- orthorhombic Si₁₃C in No. 44, at 5 GPa: r²SCAN maximum distance from Si to its first-shell neighbors 2.337 angstrom, ΔV/V_0 -4.398 %
- orthorhombic Ge₄SiC₃ in No. 25: r2SCAN+rVV10 maximum distance from Si to its first-shell neighbors 1.931 angstrom
- Co2Ni3Si10 in Immm, +2.4% biaxial strain in the (001) plane: r²SCAN maximum distance from Si to its first-shell neighbors 2.800 angstrom, out-of-plane strain normal to (001) -1.661 %
- orthorhombic SnSi₄C₃Ge₂ in No. 44, -0.5% biaxial strain in the (100) plane: r2SCAN+rVV10 maximum distance from Si to its first-shell neighbors 1.917 angstrom, out-of-plane strain normal to (100) 0.216 %
- SiO2 in P1, +1% uniaxial strain along [100]: HSE06 maximum distance from Si to its first-shell neighbors 1.635 angstrom, mean strain normal to the load axis -0.206 %
- monoclinic ordered WGe₀.₇₅Si₁.₂₅ in No. 8, +2.4% biaxial strain in the (010) plane: r²SCAN maximum distance from Si to its first-shell neighbors 2.783 angstrom, out-of-plane strain normal to (010) -0.793 %
- Ni2Si in Pnma, -1.5% biaxial strain in the (100) plane: r²SCAN maximum distance from Si to its first-shell neighbors 2.808 angstrom, out-of-plane strain normal to (100) 2.216 %
- orthorhombic SiS2 in Ibam, -4.5% biaxial strain in the (010) plane: HSE06+D3 maximum distance from Si to its first-shell neighbors 2.110 angstrom, out-of-plane strain normal to (010) 3.220 %
- monoclinic Ge₆SnSi₃C₆ in No. 6, +2% biaxial strain in the (001) plane: HSE06 maximum distance from Si to its first-shell neighbors 2.060 angstrom, out-of-plane strain normal to (001) -0.604 %
- orthorhombic SnSi₄C in No. 44: r²SCAN maximum distance from Si to its first-shell neighbors 2.519 angstrom
- monoclinic Ta₂Zr₄SiC₄ in No. 12, at 8 GPa: r²SCAN maximum distance from Si to its first-shell neighbors 2.495 angstrom, ΔV/V_0 -3.977 %
- orthorhombic InScSi₂O₇ in No. 74, -3% biaxial strain in the (001) plane: r²SCAN maximum distance from Si to its first-shell neighbors 1.784 angstrom, out-of-plane strain normal to (001) 1.895 %
- orthorhombic ZnCu₂SiS₄ in No. 31, +3% uniaxial strain along [010]: r²SCAN maximum distance from Si to its first-shell neighbors 2.154 angstrom, mean strain normal to the load axis -0.852 %
- monoclinic ordered Ge₀.₃₇₅Sn₀.₃₇₅Si₀.₂₅ in No. 8, +1% biaxial strain in the (001) plane: HSE06 maximum distance from Si to its first-shell neighbors 2.635 angstrom, out-of-plane strain normal to (001) -0.782 %
- beta-ZrSi: r²SCAN maximum distance from Si to its first-shell neighbors 2.915 angstrom
- thortveitite-type Sc₂Si₂O₇, at 5 GPa: HSE06 maximum distance from Si to its first-shell neighbors 1.624 angstrom, ΔV/V_0 -2.737 %
- orthorhombic ordered Sn₀.₂₅Si₀.₇₅O₂ in No. 71, -2.25% uniaxial strain along [100]: r²SCAN maximum distance from Si to its first-shell neighbors 1.985 angstrom, mean strain normal to the load axis 0.738 %
- monoclinic Bi₂Si₂O₇ in No. 12, +1% biaxial strain in the (001) plane: HSE06 maximum distance from Si to its first-shell neighbors 1.648 angstrom, out-of-plane strain normal to (001) -1.224 %
- Sn5SiC4 in Cm, at 4 GPa: r²SCAN maximum distance from Si to its first-shell neighbors 3.472 angstrom, ΔV/V_0 -4.508 %
- orthorhombic CdCu₂SiTe₄ in No. 40: HSE06 maximum distance from Si to its first-shell neighbors 2.555 angstrom
- monoclinic ZnAg₂SiO₄ in No. 7, -0.8% biaxial strain in the (001) plane: r²SCAN maximum distance from Si to its first-shell neighbors 1.641 angstrom, out-of-plane strain normal to (001) 0.985 %
- monoclinic PdSiSe₃ in No. 12, +2% uniaxial strain along [100]: r2SCAN+rVV10 maximum distance from Si to its first-shell neighbors 2.305 angstrom
- Ag2SiS3 in P21/c, +2% uniaxial strain along [010]: r²SCAN maximum distance from Si to its first-shell neighbors 2.182 angstrom, mean strain normal to the load axis -0.766 %
- orthorhombic SiSe₂, -3% biaxial strain in the (001) plane: r2SCAN+D3(BJ) maximum distance from Si to its first-shell neighbors 2.279 angstrom, out-of-plane strain normal to (001) 0.145 %
- Y6PbGe3Si4 in P1, -1.5% biaxial strain in the (001) plane: r²SCAN maximum distance from Si to its first-shell neighbors 2.414 angstrom, out-of-plane strain normal to (001) 1.111 %
- monoclinic Ba₂SiO₄ in No. 11, -1.2% biaxial strain in the (100) plane: HSE06 maximum distance from Si to its first-shell neighbors 1.639 angstrom, out-of-plane strain normal to (100) 1.122 %
- orthorhombic NiZrSi₃ in No. 65, at 6 GPa: r²SCAN maximum distance from Si to its first-shell neighbors 2.324 angstrom, ΔV/V_0 -3.551 %
- orthorhombic ordered Sn₀.₆Si₀.₁Ge₀.₃ in No. 44, at 2 GPa: r²SCAN maximum distance from Si to its first-shell neighbors 2.600 angstrom, ΔV/V_0 -3.486 %
- orthorhombic Mn₄Sr₂Si₃Ge in No. 38, at 8 GPa: GGA-PBEsol maximum distance from Si to its first-shell neighbors 2.321 angstrom, ΔV/V_0 -7.715 %
- triclinic SnGe₂C₃Si₂ in No. 1, -1.2% biaxial strain in the (001) plane: HSE06 maximum distance from Si to its first-shell neighbors 1.961 angstrom, out-of-plane strain normal to (001) 0.916 %
- monoclinic Ti₆Si₂BC in No. 12, +1% biaxial strain in the (001) plane: r²SCAN maximum distance from Si to its first-shell neighbors 3.340 angstrom, out-of-plane strain normal to (001) -0.556 %
- orthorhombic Pt₆GeSi₂ in No. 69, -0.8% biaxial strain in the (001) plane: r²SCAN maximum distance from Si to its first-shell neighbors 2.475 angstrom, out-of-plane strain normal to (001) 0.544 %